monoclinic hafnium oxide in P2$_1$/c, C–vacancy complex (CO–VO), at O sites with 3 Hf neighbors (average 2.08 Å) and 3 Hf neighbors (average 2.08 Å), spin moment 1 μB in the +3 charge state and 0 μB in the +2 charge state, with the +2 charge state in a metastable structure | r2SCAN (remark: it has rearranged away from the named sites; one charge is never the lowest (negative U); the host also self-traps holes; such energies were too low in their lab check) | vertical PL energy, valence band hole captured by the defect at q = +2 0.89 eV | E$_{opt}$ (vertical), hole photoionization to the valence band from charge +3 3.15 eV
amorphous Si3N4 with 4.3 NH2 and 4.3 NH per nm², band of the Si-N stretch of NH bonded to two Si (mixed with the Si-N stretch of NH2 bonded to Si; one mode per cell) at the reacting site after the step N-H* + Hf(NMe2)4 → N-Hf(NMe2)3* + HNMe2, 1.2 nm² cell | r2SCAN+rVV10 (remark: one small patch, and a learned potential made the glass; the product may have lower forms) | mean length of the bonds involved in the stretch 1.716 angstrom | Cartesian IFC between the bonded atoms in the bond direction 20.1 eV/Å² | fraction of the band's vibrational character from the assigned motion 48 %
elementary step SiH$_4$* → SiH$_3$* + H* on the Rh(111) surface precovered by 2.5 Me-amd nm⁻², 1.57 nm² cell, Me-amd: N,N'-dimethylacetamidinate | harmonic transition-state theory on RPBE//rev-vdW-DF2 (remark: it may split as it lands; the path may rise further; only an estimate, as no saddle converged) | base-10 logarithm of the forward reaction rate constant in s⁻¹ at 200 °C 5.7 | base-10 logarithm of the forward reaction rate constant in s⁻¹ at 300 °C 6.7 | base-10 logarithm of the forward reaction rate constant in s⁻¹ at 400 °C 7.4
S diffusion along the Σ3 (112)[1-10] symmetric tilt grain boundary in bcc Mo | r2SCAN (remark: this method missed its lab check) | segregation energy referenced to the solute's lowest-energy site in bulk Mo (negative values favor segregation) -0.66 eV
amorphous In-Zn oxide (In:Zn = 2:1), O atom (bonded to 3 In; 2.56 Å from the defect) at an O vacancy holding one H (charge +1; as H on metal; the missing O was bonded to 4 In and 1 Zn; nearest metals Zn at 2.1 Å, In at 2.3 Å, In at 2.3 Å, In at 2.5 Å and In at 2.7 Å) | r2SCAN (remark: not checked against measurements; a learned potential made the glass; without the cell's charged background, about 0.2 eV higher per unit of positive charge; with the core hole its sign may differ) | initial-state O 1s core-level binding energy shift relative to the O average in the defect-free film 0.41 eV | initial-state ΔBE(O 1s) vs. the same atom without the defect 0.24 eV
amorphous In-Ga-Zn oxide (In:Ga:Zn = 10:1:1), O atom (bonded to 3 In; 3.52 Å from the defect) at an O vacancy holding one H (charge -1; as H on metal; the missing O was bonded to 4 In; nearest metals In at 2.0 Å, In at 2.5 Å, In at 2.5 Å, Ga at 2.7 Å and In at 3.2 Å) | r2SCAN (remark: such values missed their lab check; a learned potential made the glass; it may ionize in a larger cell; metals trap two of the electrons, and in HSE06 such forms are almost never as stable as charge +1; includes a lasting rearrangement of the glass) | ¹⁷O quadrupole coupling constant (C_Q) 5.17 MHz | quadrupole asymmetry parameter η 0.36
the gas-phase dissociation AlMe2(OPh) → AlMe2 + OPh | CCSD(T)//ωB97X-D3(BJ) (remark: not checked against measurements) | ΔE$_{diss}$(0 K) 4.48 eV
second intermediate in the aqueous cleavage of the Si-Si bond of SiH(OSiH3)(SiH3)-SiH3 (a cluster model of silicon's native oxide) by water (helped by NH3), 3 further explicit waters, etchant at 1 mol/L, associative path; at this point: with the bond broken and a new group on the center | ωB97M-V/SMD//B3LYP-D4 | IAO charge on the central Si atom 1.18 e | q$_{IAO}$(leaving Si) -0.25 e
amorphous indium gallium zinc oxide with an atomic ratio of In:Ga:Zn = 1:3:6, H atom (neighbours Ga at 1.68 Å (which has 3 O), Ga at 1.69 Å (3 O); nearest O at 2.66 and 2.79 Å) at an O vacancy holding one H (charge +1; as H on metal; the missing O was bonded to 2 Ga and 1 Zn; nearest metals Ga at 1.8 Å, Ga at 1.8 Å, Zn at 2.6 Å, Zn at 3.2 Å and Ga at 3.4 Å) | LAK on r2SCAN geometries (remark: such values missed their lab check, which had only other elements; a learned potential made the glass) | nuclear quadrupole coupling constant C_Q of ²H 0.081 MHz | quadrupole asymmetry parameter η 0.33
an O vacancy with added 2 H near the interface of amorphous HfO2 on amorphous SiO2, 1.2 Å into the amorphous HfO2 from interface 1 | r2SCAN (remark: one site in one model; a nearby site is lower; a lower state of another sort isn't counted; a lower structure may be missing; the passivant doesn't stay bonded at the defect; not checked against measurements) | E$_b$ relative to 2 free H atoms (positive if bound), E$_F$ at the VBM of a-HfO$_2$ 9.15 eV
clean W(110) surface, one impact of a neutral 50 eV Ar atom, incidence angle 75° from the surface normal, impact parameters 1.79 and 1.24 Å to two top-layer W atoms, slab at 0 K, depth measured from the topmost host atom, positive inward | r2SCAN molecular dynamics (remark: one trajectory, not a mean) | distance from the impinging particle to its closest neighbor after 25.9 fs of simulation time 3.38 angstrom | distance from the impinging particle to its closest neighbor after 30.1 fs of simulation time 3.42 angstrom | distance from the impinging particle to its closest neighbor after 64 fs of simulation time 2.04 angstrom | distance from the impinging particle to its closest neighbor after 94 fs of simulation time 2.40 angstrom | distance from the impinging particle to its closest neighbor after 127.9 fs of simulation time 3.53 angstrom | distance from the impinging particle to its closest neighbor after 161.6 fs of simulation time 4.59 angstrom
gas-phase reaction W((CH$_3$)$_3$CN)2(N(CH$_3$)$_2$)2 + CH$_3$OH ⟶ W((CH$_3$)$_3$CNH)((CH$_3$)$_3$CN)(N(CH$_3$)$_2$)2(CH$_3$O), an addition | ωB97X-D3(BJ) | entropy of activation at 298 K and 1 bar (singlet pathway, from separated reactants) -201.6 J/(mol K) | ZPE(TS) − ΣZPE(isolated reactants) for the singlet path -1.0 kJ/mol